Calculated properties

DD-RSH-CAM run on cubic SrTiO3, Fe on the Ti site (remark: this charge state isn't settled) finished: distance from the Fe atom to its nearest neighbour, O (charge -2) = 2.05 Å, displacement of the Fe atom from the lattice site (charge -2) = 0.00 Å